Computed values

harmonic transition-state theory on RPBE//rev-vdW-DF2 gives NH3(ads) → NH2(ads) + H(ads) on Ru(10-15) at a C2H5 precoverage of 5.9 nm⁻² (1.35 nm² cell) (remark: the layer rearranges into a lower form than its reference; the layer has a lower arrangement that the search missed; the layer rearranges into a higher form than its reference, and a lower one may exist; the search may have missed a lower arrangement of the layer) a log10 k_b (s⁻¹ per site, unit coverages) at 300 °C of 1.1.
r2SCAN predicts that an extra Na atom in amorphous Ga2O3 (charge +1, mean over cells' lowest sites) (remark: a learned potential made the glass) has a Na Bader charge of 0.89 e and a total magnetisation of 0 Bohr magnetons.
r²SCAN+rVV10 gives the B_Ga–Sc_Ga defect pair at the (10-10) 180° domain wall in wurtzite GaN (the zigzag inversion boundary IDB*, charge 0, defect at (0.333, 0.667, 0) and (-0.333, 0.333, -0.5) of the non-polar parent's cell, one defect per 99 Å² of wall) a shortest bond length of B at its most favorable position at the domain wall of 1.60 Å, a B Bader charge at the energetically favoured wall site of 2.21 e, a shortest bond length of Sc at its most favorable position at the domain wall of 2.04 Å, a Sc Bader charge at the energetically favoured wall site of 1.90 e, a d_min(B) in the preferred domain of 1.61 Å and a QTAIM (Bader) net charge of B in its favored domain of 2.20 e.
LAK + Boltzmann transport with a constant mean free path predicts that orthorhombic FeAl6 (Cmcm) (r2SCAN structure, axes b < a < c) (remark: not checked against measurements) has a transverse orbital magnetoresistance Δρ/ρ at Bλ = 100 T nm (averaged over three axes) of 3.0 %, a transverse orbital magnetoresistance Δρ/ρ at Bλ = 1000 T nm (averaged over three axes) of 79 %, a three-axis-averaged longitudinal orbital magnetoresistance at Bλ = 100 T·nm of 1.7 % and a three-axis-averaged longitudinal orbital magnetoresistance at Bλ = 1000 T·nm of 22 %.
TASK predicts that V_O + N near the interface of a-SiO2 on a-InGaZnO4 (0.8 Å into the amorphous InGaZnO4 from interface 1) (remark: one site in one model; a metastable level in HSE06; the glass itself may hold the carrier; includes a wider rearrangement of the stack; the same calculation in HSE06 missed its lab check) has a thermodynamic transition level ε(+3/+2) relative to the valence band maximum of amorphous InGaZnO4 of 2.06 eV and a thermodynamic transition level ε(+2/+1) relative to the valence band maximum of amorphous InGaZnO4 of 0.57 eV.
HSE06 predicts that Pt on Hf's site in HfZrO4 (Pc) (net spin 1 μB at charge -1 and 0 μB at charge -2, in a metastable form at charge -1) (remark: the host also self-traps holes; such barriers missed their lab check, and real ones can be far lower) has a Marcus activation energy for hole capture by the defect in charge state -2 of 0.15 eV.
HSE06 gives Ti on Hf's site next to interstitial O in monoclinic HfO2 (P21/c) (in its lowest form at each charge) (remark: the supercell may bias an open shell's anisotropy; not checked against measurements) a min eig(P_ij), elastic dipole tensor, q = +1, E_F − E_VBM = 0 (positive for expansion) of -8.0 eV, a P_2 (principal elastic dipole components ordered P_1 ≤ P_2 ≤ P_3, positive = expansive), q = +1, E_F = E_VBM of 4.9 eV and a largest eigenvalue of the defect force-dipole tensor at charge +1, with the Fermi level at the valence band edge (positive when the defect expands the lattice) of 7.0 eV.
r2SCAN gives an O atom (bonded to 1 In, 2 Ga and 1 Zn; 2.98 Å from the defect) at an O vacancy (charge 0; the missing O was bonded to 2 In and 1 Ga; nearest metals Ga at 1.6 Å, In at 1.8 Å, In at 1.9 Å, In at 3.1 Å and Ga at 3.3 Å) in a-In–Ga–Zn–O with cation ratio In:Ga:Zn = 4:2:3 (remark: not checked against measurements; a learned potential made the glass; with the core hole its sign may differ) an initial-state oxygen 1s core-electron binding energy minus its mean value in the film without defects of 0.12 eV and an initial-state oxygen 1s core-electron binding energy minus that of the same atom without the defect of -0.16 eV.
ωB97M-V//ωB97X-D3(BJ) predicts that the gas-phase ion-pair formation e⁻ + Se(iPr)2 → Se(iPr)⁻ + iPr⁺ + e⁻ (remark: not checked against measurements) has a thermochemical threshold at 0 K of 7.93 eV.
PBE0-D3(BJ)/SMD//B3LYP-D4 gives Si–O bond cleavage in Si(OSiH3)3-OH (a cluster model of SiO2) by H2F3⁻ in aqueous solution (3 further explicit waters, etchant at 1 mol/L, an alternative to the lowest path found, associative path) (remark: this method missed its lab check) an activation free energy at 25 °C (largest rise from the reactants or any earlier minimum) of 59.1 kJ/mol.
PBE0-D3(BJ) gives gaseous BBr3(AsH3) a distance from the central B to the ligand Br atom of 1.982 Å, a distance from the central B to the ligand As atom of 2.092 Å, a q(B) of the central atom, IAO of -0.21 e and a net Bader charge on the B center of 1.38 e.
r²SCAN-D4//ωB97X-D3(BJ) predicts that the gas-phase dissociative electron attachment e⁻ + TaCl3Br → TaCl2Br + Cl⁻ (remark: not checked against measurements; a ground state's spin is unsure) has a thermochemical threshold at 0 K of 0.98 eV.
transition-state theory on optB88-vdW//r²SCAN+rVV10 gives the reaction C5H7O2* + H2 → Hacac + H* at a full inhibitor layer of acetylacetone (enol) (bound by Hacac + OH* → C5H7O2* + H2O; 3.0 per nm²) on hydroxylated m-ZrO2(-111) surface (4.5 bridging OH/nm²) (1.33 nm² cell, gas at 10 Pa) (remark: r2SCAN+rVV10 missed its lab check on layers' densities and losses) an activation energy for reaction out of the adsorbed state from the Arrhenius equation at 250 °C of 2.31 eV, a log10(k/s⁻¹) from the adsorbed state at 250 °C of -10.5, a log10(k_−1/s⁻¹) for the reverse step at 250 °C of 11.5, a −k_B d ln k_des/d(1/T) of the gaseous product at 250 °C of 0.79 eV, a common logarithm of k_des in s⁻¹ for the volatile product at 250 °C of 11.4 and a log10 of the reactive sticking coefficient at 250 °C of -24.6.
transition-state theory on HSE06-D3(BJ)//r²SCAN+rVV10 gives PCl3 adsorbed on a-SiO2 slab with 4.1 surface OH per nm² (1.45 nm² cell) (remark: not checked against measurements; one patch of a glass that a learned potential made; the slab has a lower form) an Arrhenius desorption activation energy of the intact molecule at 250 °C of 0.64 eV, a log10 k_des (k_des in s⁻¹) for desorption of the intact molecule at 150 °C of 8.3, a log10 k_des (k_des in s⁻¹) for desorption of the intact molecule at 250 °C of 9.8, a log10 k_des (k_des in s⁻¹) for desorption of the intact molecule at 350 °C of 10.7 and a log10 k_des (k_des in s⁻¹) for desorption of the intact molecule at 450 °C of 11.4.
rev-vdW-DF2 gives substitutional defect B_S in an unsupported 2H-WS2 sheet one monolayer thick (remark: not checked against measurements) a formation energy when neutral (from α-B and α-S) of 4.09 eV.
r2SCAN gives near-interfacial oxygen vacancy in the Al2O3/Al0.25Ga0.75N(0001) system (1.7 Å into the amorphous Al2O3 from interface 2, the N face, (000-1), of Al0.25Ga0.75N against Al2O3, at a site bonded to 3 Al) (remark: one site in one model; shallow levels aren't counted; the defect moves or rebonds away from this site; a lower structure may be missing) a preferred charge state in the p-type limit (Fermi level at the Al0.25Ga0.75N VBM) of 2 e and a stable charge state at the CBM of Al0.25Ga0.75N of 0.00 e.